## MoCo3SiGe3 (P1), pressurized to 7.5 GPa
BEEF-vdW results
theoretical band gap: 0.00 eV

## ZnBi2O6 (C2)
r2SCAN results
remark: doubtful: it includes the strain energy of another functional's geometry
energy of formation: -0.98 eV per atom

## Ga5Al3P8 (Amm2), -2% uniaxial strain parallel to [001]
r2SCAN results
volume: 20.2 Å³ per atom

## In5AlP3Sb3 (Amm2), +2.4% uniaxial strain parallel to [010]
LDA results
density of states within about 0.4 eV of the Fermi level: 0.392 states/eV per atom

## Y3CuSe6 (P-1), +3% uniaxial strain along [001]
HISS results
volume: 25.5 Å³ per atom

## sudovikovite (platinum diselenide), under +1.8% shear between [1-100] and [11-20]
rev-vdW-DF2 results
density of states within about 0.2 eV of the Fermi level: 0.280 states/eV per atom
mean Fermi velocity: 4.265 10⁵ m/s
energy relative to the unstrained cell: 1.202 meV/atom
shear stress: 1.051 GPa

## TaNi3Si2 (C2/m)
HSE06 results
energy of formation: -0.54 eV per atom

## CaAuZn3 (I4mm)
PBEsol results
density of states within about 0.2 eV of the Fermi level: 0.463 states/eV per atom

## Co2Pt2PdNi (P4mm), under biaxial strain of -0.75% in the (001) plane
EAM (force field) results
volume: 12.9 Å³ per atom

## CuSeO3 (P21/m)
r2SCAN results
theoretical band gap: 0.00 eV
experiment: CuSeO3 (phase not stated): band gap = 3.9 eV

## La2TiZnAs2O2 (P-4m2)
SevenNet-l3i5 (machine-learned potential) results
energy of formation: -1.93 eV per atom

## Ge3Si7 (Cm)
PBEsol results
theoretical smallest direct gap: 0.821 eV